DFT results

1. Au2 Ca2 In3 Zn1 in Cm, #8: r2SCAN B$_{0}$ 67 GPa
2. Ag6 Au5 Mg1 in C2/m, #12: r2SCAN volume-normalized absorption cross section of a small nanosphere in water (400–700 nm) 39 μm²/μm³, volume-normalized absorption cross section of a small nanosphere in water (700–1350 nm) 1.1 μm²/μm³
3. NaReH2Cl8 in P-1: r²SCAN+rVV10 shifted to the HSE06 gap theoretical absorption edge offset above E$_{g}$ 0.00 eV, photon energy hν at the 10 per micron onset of direct absorption 0.92 eV, direct contribution to the absorption coefficient at 589 nm 0.92 per μm, photovoltaic efficiency limit of a 0.5 μm film from direct optical transitions 21.3 %
4. BaSr2Ti2O7 in I4/mmm: r²SCAN shifted to the HSE06 gap static refractive index n(0) 2.14, electronic dielectric constant 4.60, n at 589 nm 2.22, long-wavelength birefringence 0.028, Δn(589 nm) 0.031, ν$_{d}$ 21
5. Mg2GaGe in P21/m: r2SCAN C46 -10.9 GPa
6. Ag2 Ba1 S7 U2 in I4/mmm, #139: r²SCAN+rVV10 centroid of the occupied U 5f PDOS (E$_{F}$ = 0) -1.72 eV, S 3p orbital occupancy per atom 4.6, centroid of the occupied S 3p PDOS (E$_{F}$ = 0) -3.23 eV
7. Au6 Cu2 Ge1 in C2/m, #12: r2SCAN volume per atom 16.2 Å^3/atom
8. Br3 Fe1 La3 in P2$_{1}$/m, #11: r²SCAN+rVV10 La–Fe nearest-neighbor distance 2.17 Å, La–Br nearest-neighbor distance 2.97 Å
9. B2 Dy1 Rh3 in P6/mmm, #191: r2SCAN average Bader charge of Dy 1.65 e, average Bader charge of Rh -0.49 e, average Bader charge of B -0.10 e
10. Li4AmAs2 in R-3m: r2SCAN real part ε$_{1}$ of the complex permittivity for 633 nm light 7.6, ε$_{2}$ at 633 nm 2.1
11. As6 Ge6 Na1 in C2/m, #12: r2SCAN centroid of the occupied As 4p PDOS (E$_{F}$ = 0) -4.23 eV
12. BaCa3Mg4 in P4/mmm: r2SCAN B$_{0}$ 23 GPa
13. Ba2 Pd4 Sb1 Sn3 in P$\bar{4}$m2, #115: r2SCAN average QTAIM atomic volume of Ba 26.2 Å³, average QTAIM atomic volume of Pd 23.6 Å³, average QTAIM atomic volume of Sn 24.3 Å³, average QTAIM atomic volume of Sb 26.6 Å³
14. Pt3AlB in R-3c: r2SCAN unscreened Drude ħω_p 5.09 eV, minimum unscreened plasma energy over polarizations 4.83 eV, energy of the lowest-lying plasmon 16.52 eV, absorptance averaged over the solar spectrum in the opaque limit 49 %, T$_{lum}$ (film thickness 10 nm) 21 %, bandwidth of hyperbolic dispersion 0.00 eV
15. TaRhPtZn in I-4m2: r2SCAN (remark: metallic, and in good metals electrons carry most of the heat) κ$_{el}$ at 300 K from the Wiedemann–Franz relation 29 W/(m K), bulk-to-shear modulus ratio 2.81, longitudinal speed of sound 4.84 km/s, S-wave velocity V$_{S}$ 2.38 km/s, Debye sound velocity v$_{D}$ 2.67 km/s, characteristic Debye temperature Θ 323 K, κ$_{min}$ 0.88 W/(m K)
16. Cu9 Ni2 Pd1 in P4/mmm, #123: r2SCAN Drude plasma energy ħΩ_p 5.98 eV, r.m.s. Fermi speed 6.14 ×10⁵ m/s, bulk resistivity × electron mean free path 8.96 ×10⁻¹⁶ Ω m², smallest principal plasma frequency 5.98 eV, highest plasma frequency ω$_{p}$ in any direction 5.99 eV, ρ$_{0λ}$ along the best axis 8.85 ×10⁻¹⁶ Ω m²
17. Ag1 O6 Sr2 Tc1 in P2$_{1}$/c, #14: r²SCAN with spin–orbit coupling magnitude of the valence-band spin splitting 0.00 meV, valence-band spin-splitting constant 0.00 eV Å, CB spin splitting 0.00 meV, linear spin-splitting coefficient of the conduction band 0.00 eV Å
18. C$_{10}$H$_{8}$O$_{2}$ in P2$_{1}$, #4: HSE06 theoretical smallest direct band-gap energy E$_{g}$,dir 3.86 eV, theoretical energy gap including spin-orbit interaction 3.70 eV
19. Sr2AgIn6 in P-3m1: r2SCAN volume per atom 27.2 Å^3/atom
20. Ir1 Sr2 Zn1 in Amm2, #38: r2SCAN N(E$_{F}$) with SOC 0.48 per eV per atom
21. Ba6AsTe2Cl3 in C2/m: r²SCAN+rVV10 average QTAIM atomic volume of Ba 30.5 Å³, average QTAIM atomic volume of As 46.1 Å³, average QTAIM atomic volume of Te 52.3 Å³, average QTAIM atomic volume of Cl 34.2 Å³
22. Mo1 O6 Sc1 Sr2 in C2/m, #12: r²SCAN+U volume per atom 12.9 Å^3/atom
23. Ni12 Si3 Zn1 in P4/mmm, #123: r2SCAN Zn-site V$_{zz}$ 0.50 ×10²¹ V/m², EFG asymmetry parameter η at the Zn site 0.00, Zn NQCC (absolute value) 1.47 MHz, highest zero-field quadrupole resonance frequency of the Zn nuclei 0.440 MHz
24. KBa2Al2F11 in I4/mmm: r²SCAN with spin–orbit coupling magnitude of the valence-band spin splitting 0.00 meV, valence-band spin-splitting constant 0.00 eV Å, CB spin splitting 0.00 meV, linear spin-splitting coefficient of the conduction band 0.00 eV Å